Computed values

Formula & Symmetry & Case & Functional & Remark & Result \\
\hline
Ba2MnWO6 & I4/mmm & substitutional N on the O site (N_O), 1 in 18 & PBEsol+DMFT & not the ground state & long-time d-shell moment in the paramagnet (maximum over sites) 4.764 μ_B; max. d-shell μ_inst 4.788 μ_B \\
ordered PbS0.5Se0.5 & P4/nmm & - & r²SCAN+SOC & - & ΔEf -0.56 eV per atom \\
CsGaBiH & P3m1 & (11-20) facet, 6.8 Å film & HSE06 & doubtful: it includes the strain energy of another functional's geometry & specific surface energy 0.27 J/m2 \\
GaBNP & - & substitutional In on the Ga site (In_Ga) in a sheet, 1 in 8 & WC & - & electron affinity 4.05 eV \\
CsAgS3 & C2/c & - & SCAN+rVV10 & doubtful: it includes the strain energy of another functional's geometry & ΔEf -0.60 eV per atom \\
Mo3Al2C & P4132 & (001) surface, 3.4 Å film & r2SCAN & - & specific surface energy 2.59 J/m2 \\
ScRhNiZn & F-43m & neutral Zn-on-Sc antisite, 32-atom cell & r²SCAN+rVV10 & - & mean density of states in a window of roughly ±0.4 eV centred on EF 0.370 states/eV per atom \\
CrSeBr & P3m1 & neutral vacancy on the Se sublattice (V_Se), 27-atom cell & LDA & - & total spin magnetic moment of the cell 29 μ_B; largest local magnetic moment (spin contribution) 3.830 μ_B \\
Nb2Pd & Fmmm & (100) facet, 5.4 Å film & r2SCAN & - & vacuum work function 3.84 eV \\
Cs2PdS2 & Immm & - & r²SCAN+SOC & doubtful & average electron effective mass 1.46 m_e \\
La4Co2Sn5 & C2/m & - & HSEsol & - & theoretical energy band gap 0.00 eV \\
Ba2Bi2S5 & C2/m & (100) facet, 11.8 Å film & SOGGA & - & electron affinity 2.46 eV \\
ZrCuAl & P-6m2 & neutral interstitial B atom (B_i), 36-atom cell, from the pure elements & HSE06 & doubtful: it includes the strain energy of another functional's geometry & defect formation energy 0.33 eV \\
Y2VO5 & C2/c & S substituting for O (site 2 of 5), 1 in 20 & SCAN+rVV10 & - & total spin magnetic moment of the cell 4 μ_B; largest local magnetic moment (spin contribution) 0.914 μ_B \\
CaSnO3 & R-3 & (11-20) facet, 11.0 Å film & optB86b-vdW & - & electron affinity 4.03 eV \\
vacancy-ordered double perovskite Cs2TeBr6 & Fm-3m & (111) facet, 6.3 Å film & PBEsol & - & specific surface energy 0.06 J/m2 \\